First-principles data

With r2SCAN+rVV10//rev-vdW-DF2, we obtain for the reaction CH3OH* → CH2OH* + H* on Ru(0001) precovered with 2.5 acac per nm² (1.59 nm² cell, acac: acetylacetonate) (remark: not checked against measurements) a ΔrE for separately adsorbed species of 0.02 eV. Calculations on the reaction HF(g) → HF(surface, split or whole) on fluorinated HfO₂(-111) (monoclinic, rearranged, with F) + 0.8 adsorbed HF per nm² (surface unit cell of 1.31 nm²) with rev-vdW-DF2//r2SCAN+rVV10 (remark: not checked against measurements; a rebuilt layer, which a real surface needn't reach) yield a mean energy change of the reaction on going from zero to this coverage of -0.94 eV. Calculations on the surface reaction CH₂CCHC_ads → CH₂C_ads + CHC_ads on Ir(111) with a N precoverage of 3.9 × 10¹⁴ atoms/cm² (1.03 nm² surface supercell) with harmonic transition-state theory on optB88-vdW//rev-vdW-DF2 (remark: the same calculation in rev-vdW-DF2 missed its lab check on clean surfaces' barriers) yield a log10 kf(200 °C) in s⁻¹ of -1.1, a log10 kf(300 °C) in s⁻¹ of 1.5, a log10 kf(400 °C) in s⁻¹ of 3.4 and a log10 of the backward rate constant in site⁻¹ s⁻¹ at 300 °C and unit coverages of 4.2. With HSE, we obtain for Pb on Zn's site in wurtzite ZnO (P63mc) (net spin 0 μB at charge +2 and 1 μB at charge +1) (remark: such barriers missed their lab check, and real ones can be far lower) a Marcus electron-capture barrier, q = +2 of 0.10 eV, a classical hole-capture energy barrier from the crossing of the configuration-coordinate curves, initial charge +1 of 0.01 eV and a Marcus barrier for valence-band hole capture by the +1 charge state of 0.02 eV. With r2SCAN+rVV10, we obtain for the reaction Si-O + NH3 → Si-NH2 + H-O of one molecule with one Si-O bond in amorphous Zn2SiO4 (at one 1.6 Å bond picked for a low transition state, with the attacked Si bonded to 4 O, and the leaving O to 1 Si and 1 Zn at an angle of 109° to the bond, in the product) (remark: a learned potential made the glass; other bonds change too) a distance between the attacked Si and the leaving O of 3.05 Å, a r(Si_attacked–N_molecule) of 1.74 Å, a N(molecule)–H(transferred) distance of 2.75 Å and an O(leaving)–H(transferred) distance of 0.97 Å. Calculations on the reaction SiH(NMe2)3 → SiH(NMe2)2* + NMe2* (dissociative adsorption) on bare Ge(100), with buckled dimers (p(2×2)) (1.28 nm² cell) with HSE06-D3(BJ)//r2SCAN+rVV10 (remark: r2SCAN+rVV10 missed its lab check on barriers; a higher saddle may lie on the way) yield a forward reaction barrier from the adsorbed state of 0.98 eV, an ETS relative to separated reactants of -0.66 eV, a barrier for the reverse reaction of 0.77 eV and an overall energy barrier (largest rise from any state to a later one) of 0.98 eV. Calculations on the Cd(OH)(H₂O)₂-SeH + Br₂ reaction in water (Cd–Se bond oxidation, cluster model of CdSe) (microsolvated by 3 additional H2O, c(etchant) = 1 mol/L, oxidation in multiple steps) with LC-ωPBE-D3(BJ)/SMD//B3LYP-D4 (remark: this method missed its lab check; the change with temperature is unreliable; rough, as its top isn't a saddle; the metal has fewer neighbors than in many solids, so may react far more easily than its film; the metal may hold too few waters; ωB97M-V's barriers on metals are below measured ones) yield a log10 of the pseudo-first-order Eyring rate constant per bond in s⁻¹ at 80 °C and 1 mol/L etchant of 9.7. Calculations on hydroxylated monoclinic ZrO2(001), with 7.5 bridging OH per nm², after replacing 0.9 OH per nm² by Br (1.07 nm² cell) with HSE06//r2SCAN+rVV10 yield an E_HOMO of the slab's top half (vs. vacuum level) of -7.31 eV and a CBM of the slab's upper half vs. vacuum of -2.73 eV. Calculations on Fᵢ in CNb (Fm-3m) (energetically most favorable site, F supplied by HF precursor, H₂ given off) with PBEsol on rescaled r2SCAN geometries (remark: not checked against measurements; the defect's cell may have distorted, which slightly raises its energy) yield a solution energy without ZPE correction of 4.41 eV and a ZPE-corrected solution energy (ZPE from r2SCAN) of 4.34 eV. Calculations on O_Si in Si (total magnetic moment 1 μB for q = +1 and 0 μB for q = 0) with HSE (remark: it has rearranged away from the named sites; a lower electronic state was found; one vibration describes it poorly; from an extrapolated curve; such values missed their lab check) yield a Huang–Rhys factor S for relaxation in charge state +1 from the geometry of charge state 0 of 40. Calculations on a C atom (in a molecule with no bond to the surface; bonded to H, 2 C and Ru; one of 5 alike) of intact adsorbed (2,4-dimethylpentadienyl)(ethylcyclopentadienyl)ruthenium on hydroxylated α-Al2O3(0001), with 15.3 bridging OH per nm² (coverage 0.73 per nm²) with r2SCAN on r2SCAN+rVV10 geometries yield a Bader charge on C in the ground state of -0.10 e, an atoms-in-molecules (AIM) charge on C with the core vacancy present and its charge counted of -1.22 e, a gain in QTAIM electron population of the adsorbate due to the core hole (exaggerates the charge transfer) of 0.06 and a range (max − min) of C 1s shifts over like atoms in the initial-state approximation of 0.31 eV. With harmonic transition-state theory on optB88-vdW//rev-vdW-DF2, we obtain for the reaction AlH3(N(CH3)3)* → AlH2(N(CH3)3)* + H* on Al-terminated γ-TiAl(110) precovered with 3.7 N(CH3)2 per nm² (1.37 nm² surface supercell) (remark: the same calculation in rev-vdW-DF2 missed its lab check on clean surfaces' barriers; the layer rearranges into a higher form than its reference, and a lower one may exist; an adsorbed state may be short-lived; may be too fast, as any rise to the separated fragments isn't counted) a log10 kf(200 °C) in s⁻¹ of 12.9, a log10 kf(300 °C) in s⁻¹ of 12.9 and a log10 kf(400 °C) in s⁻¹ of 13.0. With LC-ωPBE-D3(BJ)/SMD//B3LYP-D4, we obtain for aqueous Si-Br bond breaking on post-halogen-etch Si (Si(SiH₃)₃-Br cluster) with HF as the attacking species (plus 6 explicit H2O, etchant conc. 1 M, proceeding associatively) (remark: this method missed its lab check) a ΔG(INT) vs. separated reactants (adduct, 25 °C) of 2.0 kJ/mol and a Gibbs energy ΔG of the post-reactive complex relative to the reactants at infinite separation (25 °C) of -16.4 kJ/mol. With BEEF-vdW on rev-vdW-DF2 geometries, we obtain for an ordered monolayer of the alcohol C10H5F17O (R-OH → RO* + ½ H2, R = 1H,1H,2H,2H-perfluorodecyl) on (110) face of bare tungsten (2.83 molecules/nm², 1 per cell) (remark: this kind of calculation missed its lab check; such changes were mostly too negative) a change in work function after coating (Δφ) of -0.70 eV. Calculations on Ca on Sn's site in rutile SnO2 (P42/mnm) (net spin 1 μB at charge -1 and 0 μB at charge -2) with r²SCAN (remark: such barriers missed their lab check, and real ones can be far lower) yield a classical e⁻ capture barrier (CCD curve crossing, q_initial = -1) of 0.50 eV, a Marcus electron-capture barrier, q = -1 of 0.64 eV and a Marcus barrier for valence-band hole capture by the -2 charge state of 0.02 eV. With rev-vdW-DF2, we obtain for H loss from SiH₄* to give SiH₃* and H* on the Si-terminated (111) facet of NiSi₂ already carrying 9.5 Cl adatoms per nm² (1.15 nm² surface supercell) (remark: the surface itself rearranges; the layer rearranges into a higher form than its reference, and a lower one may exist) a TS Si···H distance (bond cleavage) of 1.85 Å, an absolute value of the transition-state imaginary frequency, frozen slab of 803 cm-1, a net adsorbate charge at the transition state from Bader analysis of -0.12 e and a ΔE_ZPE‡ for the forward reaction of -0.04 eV. Calculations on the aqueous cleavage of the Si-Si bond of SiH2-Si on an edge of a ten-atom cage cut from silicon and capped with H, as on a (100) face (a cluster model of silicon) by acid hydrolysis with H3O⁺ (adduct-free direct pathway, 1 M etchant, 3 added explicit waters) with r2SCAN-D4/SMD//B3LYP-D4 (remark: this method missed its lab check; probably too high, as the hydronium must stay beside the bond) yield a Gibbs free energy of the reactant complex relative to the separated reactants at 25 °C of 35.3 kJ/mol, a free-energy barrier from the separated reactants for Si–O bond formation and Si–Si bond cleavage with 2 hydrogen transfers at 25 °C of 166.2 kJ/mol and a Gibbs energy ΔG of the post-reactive complex relative to the reactants at infinite separation (25 °C) of 11.0 kJ/mol. Calculations on a V_O–H complex near the o-Hf₀.₅Zr₀.₅O₂(100)/a-SiO₂ interface (orthorhombic Hf₀.₅Zr₀.₅O₂ side, distance to interface 1 = 5.9 Å) with HISS (remark: one site in one model; not checked against measurements) yield a ΔEr of passivation by H₂ gas (ΔEr < 0 exothermic), EF = midgap of orthorhombic Hf₀.₅Zr₀.₅O₂ of -0.49 eV. Calculations on a Ru atom (bonded to 5 C, and to 2 N and 2 Al of the surface) of adsorbed RuCp2 (with a ligand detached from its metal) on clean AlN(10-10) (coverage = 1.08/nm2) with r2SCAN+rVV10 (remark: partly dissociated, with a bond stretched by over 18%) yield a shortest Ru-C bond distance of 2.14 Å, a maximum Ru–C bond length of 2.17 Å, a Ru–N bond length to the surface of 2.30 Å, a Ru–Al bond length to the surface of 2.66 Å and a z coordinate relative to the highest non-hydrogen atom of the slab without adsorbate of 1.7 Å. Calculations on MoSi2 (P6222) (C40 structure, in shear on (11-21) along [1-100], other stresses relaxed) with r²SCAN (remark: not checked against measurements; treated as a metal, though r2SCAN gives it a small gap) yield an engineering shear strain γm corresponding to the stress maximum of 21 %. Calculations on the Al_La-Hᵢ associate in A-type La₂O₃ (charge +1, atom: O with 5 La at 2.42 to 2.80 Å, 3.6 Å from the defect) with HSE06 ΔSCF on r2SCAN geometries (remark: such values missed their lab check) yield an oxygen 1s core-electron binding energy minus its value at the same site in the defect-free lattice of -0.16 eV and an O 1s XPS chemical shift vs. the mean of all oxygen sites in the defect-free crystal of -0.42 eV. Calculations on Hf-for-W substitution in amorphous W₃₉Si₂₃N₃₈ (unweighted average over sites) with r²SCAN (remark: not checked against measurements; a learned potential made the glass) yield an E_f of the substitutional defect relative to bulk Hf and bulk W of -1.96 eV. With r2SCAN+rVV10, we obtain for the reaction In-O + H2 → In-H + H-O of one molecule with one In-O bond in In₂O₃ in the amorphous state (site: one bond selected for low TS energy, length: 2.13 Å, attacked In neighbours: 5 O, leaving O neighbours: 4 In, angles to the bond at O: 102°, 112°, 141°) (remark: this method missed its lab check on reaction energies; a learned potential made the glass; other bonds change too; the search is unsure in glasses with a metal; reducing the cations instead may be far more favourable; includes a lasting rearrangement of the glass) an energy of reaction from the separated gas molecule and glass, negative when energetically favored of 0.39 eV. Calculations on an O atom (bonded to 3 Ga; to 1 In and 2 Ga without the defect; 2.46 Å from the defect) at an O vacancy with two H 4.0 and 5.8 Å away (charge +2; as one H on metal and a hydroxyl; the missing O was bonded to 3 Ga; the metals nearest to the vacant site are Ga at 2.1 Å, Ga at 2.2 Å, Ga at 2.6 Å, Ga at 2.8 Å and Ga at 3.0 Å) in amorphous indium gallium oxide with an atomic In:Ga ratio of 1:5 with LAK on r2SCAN geometries (remark: such values missed their lab check; a learned potential made the glass; includes a lasting rearrangement of the glass) yield a ¹⁷O QCC (C_Q) of 4.93 MHz. Calculations on a free-standing 0.4 nm thick (111) film of Ni (Fm-3m) (2 atomic layers, 300 K, current along [10-1]) with RPBE on rescaled PBEsol geometries (remark: not checked against measurements) yield a ballistic-limit G/W of 8.27 G₀/nm, a ballistic conductance normalised to cross-sectional area of 1.56 ×10¹⁵ S/m², a ballistic G/A as a fraction of the bulk value of 0.896, a σ/σ_bulk in the constant relaxation time approximation with τ = τ_bulk of 1.01 and a relative contribution of the majority spin channel to the total ballistic conductance of 36 %. With ωB97M-V/SMD//B3LYP-D4, we obtain for the second intermediate in the aqueous cleavage of the Si-N bond of Si(NH2)2(OH)-N(SiH3)2 (a cluster model of silicon nitride) by HF2⁻ with NH4⁺ (3 further explicit waters, etchant at 1 mol/L, its parts already together, associative path; at this point: adduct) a Wiberg bond index of the Si–N bond to the leaving group of 0.69, an intrinsic atomic orbital partial charge on the central silicon atom of 1.83 e, an intrinsic atomic orbital (IAO) charge of the departing nitrogen of -1.34 e and a Wiberg bond order (WBO) of the new silicon–fluorine bond of 0.58. With GGA-PBEsol, we obtain for Ru at the Σ17(410)[001] STGB in fcc Cu (areal solute density 1/0.79 nm⁻²) (remark: only its sign in r2SCAN was checked against measurements) a change in ideal work of separation per segregant atom, Rice-Wang thermodynamic model, segregant at its most favourable site on either fracture surface (negative if embrittling) of 0.18 eV. Calculations on an O atom (bonded to 2 In and 1 Ga; 2.87 Å from the defect) at interstitial H (charge +1; as a hydroxyl; nearest metals In at 2.4 Å, In at 2.6 Å, Ga at 2.8 Å, In at 2.8 Å and In at 3.0 Å) in amorphous indium gallium oxide with an atomic In:Ga ratio of 3:1 with LAK on r2SCAN geometries (remark: such values missed their lab check; a learned potential made the glass; includes a lasting rearrangement of the glass) yield a ¹⁷O QCC (C_Q) of -2.73 MHz. With r2SCAN+rVV10, we obtain for polar orthorhombic (Pca21) ZrO₂ with Sc on 6.25% of the cation sites and W on 3.12% of the cation sites (zero external stress, random alloy modelled by one Zr₂₉Sc₂WO₆₄ SQS) (remark: not checked against measurements) a mean high-frequency relative permittivity of 5.10. Calculations on a Si atom (bonded to 1 O at 1.62 Å and 3 Si at 2.33 to 2.34 Å; bonded to the added O; 9.0 Å into the Si from the interface) at interstitial O (charge 0; 7.9 Å into the Si from the interface) in a stack of SiO₂/Si(110) with PBEsol ΔSCF on HSE06 geometries (remark: atoms' shifts narrowly missed their lab check; one small model of the interface; the frozen core made Si's shifts 12% too large in test molecules) yield a ΔBE(Si 2p) vs. the interior mean of defect-free Si of 0.53 eV, an initial-state component of the Si 2p binding-energy shift, referenced to the average peak position inside the pristine silicon of 0.24 eV and a contribution of final-state effects to ΔEB(Si 2p), measured from the mean EB inside the Si without the defect of 0.29 eV. Calculations on Hf–N bond scission by HF(aq) in the HfF₃-NHHf(OH)₃ cluster model of an oxidized Hf nitride surface (extra explicit waters: 3, etchant: 1 M, path: new group binds to the metal first) with PBE0-D3(BJ)/SMD//B3LYP-D4 (remark: this method missed its lab check; the metal has fewer neighbors than in many solids, so may react far more easily than its film; the metal may hold too few waters; ωB97M-V's barriers on metals are below measured ones; forms with a further bridge, which can be much lower, were left out) yield a ΔG‡(25 °C, largest rise from reactants or any earlier minimum) of 63.9 kJ/mol and a log10 of the pseudo-first-order Eyring rate constant per bond in s⁻¹ at 25 °C and 1 mol/L etchant of 1.6. With harmonic transition-state theory on optB88-vdW//rev-vdW-DF2, we obtain for the reaction Ti(C6H6)2* → Ti(cyclo[CCHCHCHCHCH])(C6H6)* + H* on Si-terminated C54-TiSi2(111) precovered with 7.7 CH3 per nm² (1.82 nm² surface supercell) (remark: the same calculation in rev-vdW-DF2 missed its lab check on clean surfaces' barriers; the surface itself rearranges; the layer rearranges into a higher form than its reference, and a lower one may exist; the barrier may be too low, as DFT didn't follow the whole path; may be too fast, as any rise to the separated fragments isn't counted) a log10 kf(200 °C) in s⁻¹ of -13.3, a log10 kf(300 °C) in s⁻¹ of -9.0, a log10 kf(400 °C) in s⁻¹ of -6.0 and a log10 of the unblocked reaction probability per gas-surface encounter at 300 °C (no blocking by the layer) of -19.6.